AgCu (No. 123) | GGA-PBEsol | energy of formation 0.10 eV per atom
Ge₅Se₅S (No. 8) | DFT-LDA | energy of formation -0.27 eV per atom
VHf₂SSe₅ (No. 8) | r²SCAN+D3(BJ) (remark: doubtful: it includes the strain energy of another functional's geometry) | energy of formation -1.33 eV per atom
Sr₃Au₂Sn₃Pb (No. 1), P1 ordering, 50% unlike pairs | r²SCAN (remark: doubtful: this method may have relaxed the cell to another structure than the given one) | energy of formation -0.69 eV per atom
Pt₂Fe₅Pd (No. 44) | SevenNet-0 (machine-learned potential) | energy of formation -0.07 eV per atom
C26H26Br2N2Se3 (P-1) | rVV10 | energy of formation -0.05 eV per atom
C₂₈H₁₄F₂N₄ (No. 2) | rVV10 | energy of formation -0.08 eV per atom
Ge₂Sn₂STe₃ (No. 123) | WC | energy of formation -0.21 eV per atom
K₄CdZnSn₂ (No. 12), C2/m ordering, 33% unlike pairs | r²SCAN | energy of formation -0.27 eV per atom
MgSnBi2 (I-42d) | HSE (remark: doubtful: it includes the strain energy of another functional's geometry) | energy of formation -0.06 eV per atom
Mo₂AsN (No. 25) | GGA-PBEsol | energy of formation -0.19 eV per atom
CdNbO₃ (No. 148) | r²SCAN (remark: doubtful: it includes the strain energy of another functional's geometry) | energy of formation -2.21 eV per atom
Ag₂PbS₃ (No. 36) | PET-OMat-S (machine-learned potential) | energy of formation -0.10 eV per atom
Al₃CoNi (No. 156) | DFT-LDA | energy of formation -0.59 eV per atom
IrCu₂Ni (No. 139) | PET-OMat-S (machine-learned potential) | energy of formation 0.16 eV per atom
NiPt2PdSi4 (Pm) | WC (remark: doubtful: it includes the strain energy of another functional's geometry) | energy of formation -0.62 eV per atom
HfNb₂CrC₄ (No. 12) | GGA-PBEsol | energy of formation -0.48 eV per atom
ZnMn₂TiO₆ (No. 146) | DFT-LDA (remark: doubtful: it includes the strain energy of another functional's geometry) | energy of formation -2.47 eV per atom
SrCd4O5 (C2/m) | GGA-PBEsol | energy of formation -1.43 eV per atom
LaTlS₂ (No. 166) | MACE-MPA-0 (machine-learned potential) | energy of formation -1.54 eV per atom
Sn₅Ge₁₀Pb (No. 156) | HSE (remark: doubtful: it includes the strain energy of another functional's geometry) | energy of formation 0.11 eV per atom
Hf₄SnS₉Te (No. 156) | r²SCAN+D3(BJ) (remark: doubtful: it includes the strain energy of another functional's geometry) | energy of formation -1.53 eV per atom
GaAl4BP6 (P3m1) | HSE | energy of formation -0.50 eV per atom
PtSbSe (No. 156) | PET-OMAD-S (machine-learned potential) | energy of formation -0.38 eV per atom
NaGaSe₂ (No. 72) | r²SCAN+D3(BJ) | energy of formation -1.02 eV per atom
Sc₂Rh₄ZnSn (No. 166) | DFT-LDA (remark: doubtful: it includes the strain energy of another functional's geometry) | energy of formation -0.87 eV per atom
Sr2PdAuIn4 (Amm2) | HSE | energy of formation -0.65 eV per atom
SnMg3O4 (R-3m) | GGA-PBEsol | energy of formation -2.22 eV per atom
Hf3ZrC3N (Amm2) | PET-MAD-S 1.6 (machine-learned potential) | energy of formation -1.37 eV per atom
SrPdF₆ (No. 166) | GGA-PBEsol | energy of formation -2.32 eV per atom
Co₃Ni₅Sn₄ (No. 156) | DFT-LDA (remark: doubtful: it includes the strain energy of another functional's geometry) | energy of formation 0.00 eV per atom
RuRhNiAg (No. 35) | HSE | energy of formation 0.46 eV per atom